Computed values

Ge2Se in #63 | r2SCAN+D4 | calculated bandgap 0.00 eV